Compound, Symmetry, Method, Remark, Result
Sc3NiRh2Sn3, P-62m, r2SCAN, "metallic, and in good metals electrons carry most of the heat", ratio of bulk to shear moduli (K/G) 2.12; compressional wave velocity 5.16 km/s; transverse elastic wave velocity vt 2.78 km/s; average sound velocity 3.10 km/s; characteristic Debye temperature Θ 351 K; glass limit of κ_lat 0.86 W m⁻¹ K⁻¹
Pd6PtCu5, P2/m, r2SCAN, -, DOS(EF) (with SOC) 0.67 per eV per atom